According to r2SCAN, a Sb_S center in orthorhombic WMoSSe3 (Pmm2, no. 25) (1 in 8) (remark: doubtful: it includes the strain energy of another functional's geometry) has a substitution energy E_sub of 2.55 eV.

At the OFR2 level, an Au_Zn center in CsCl-type YbZn (1 in 16) (remark: doubtful: it includes the strain energy of another functional's geometry) shows a substitution energy E_sub of -1.34 eV.

At the LDA level, a Pb_Sn center in cubic Pd7Sn intermetallic (Fm-3m, no. 225) (1 in 4) (remark: doubtful: it includes the strain energy of another functional's geometry) shows a substitution energy E_sub of 1.05 eV.

At the MACE-MPA-0 (machine-learned potential) level, a Tc_Os center in monoclinic OsHCl6 (C2/m, no. 12) (1 in 4) (remark: doubtful: it includes the strain energy of another functional's geometry) shows a substitution energy E_sub of -1.12 eV.